Compound; Symmetry; Theory; Remark; Excess enthalpy over a mechanical mixture of P-6m2 TaZn3 and P-6m2 NbZn3 [meV atom⁻¹]
TaNbZn6; #25; rMS-RPBEl; doubtful: it includes the strain energy of another functional's geometry; 0.740